Calculated properties

[r2SCAN] monoclinic LiFeBr2I2 [C2, No. 5], (001)-plane biaxial strain: +1.5%, cell clamped out of plane (remark: doubtful): mh* (harmonic average over directions) = 2.164 m_0
[PBEsol+DMFT] tetragonal ScTi2Cr3 [P4/mmm, No. 123], (001) biaxial strain, ε = +2.4%: largest screened d-shell local moment in the paramagnetic phase = 2.799 μ_B, largest instantaneous d-shell magnetic moment = 3.218 μ_B
[r2SCAN] rhombohedral Zn4Be3S6Se [R3m, No. 160]: formation energy = -1.01 eV per atom
[LDA] orthorhombic Co3Ga [Cmcm, No. 63], constrained to the Co3Si lattice: D(E) averaged from about 0.2 eV below to about 0.2 eV above EF = 0.967 states/eV per atom, electron spin polarization in an energy window around EF = -58.99 %, maximum site-projected spin moment = 1.556 μ_B